Simulation summary

Compound & Space group & Case & Theory & Remark & Binding energy of interstitial chlorine to the vacancy excluding ZPE (positive for attraction) [eV] & Eb of interstitial Cl to the vacancy (with ZPE, Eb > 0 for attraction) [eV] \\
\hline
Ru2Al3 & No. 139 & Cl at a vacancy trap on the Ru sublattice, 4 Ru and 5 Al neighbouring Cl, after migration of one Al from its own sublattice to that of Ru & r²SCAN & not checked against measurements & 3.02 & 3.03 \\